compound, space group, system, method, remark, result, expt.
monoclinic ZrO2, P21/c, "Al on Zr's site next to N on O's site, in its lowest form at each charge", r2SCAN meta-GGA, not checked against measurements, transition level above valence band (+3/+2) 0.94 eV; pressure coefficient of the transition level's height above the valence band (+3/+2) -12 meV/GPa; pressure coefficient of the transition level's depth below the conduction band (+3/+2) 13 meV/GPa, -
cubic cadmium(II) telluride, -, interstitial Li, r2SCAN+rVV10 with HSE06 band edges + a hydrogenic model with r2SCAN's band mass, "a lower state may be missing; spin-orbit coupling matters here, and is left out", transition level above valence band (+1/0) 1.56 eV; transition level below conduction band (+1/0) 0.01 eV, "CdTe (F-43m): defect level below the conduction band = 13.9 meV (for Li, donor, interstitial)"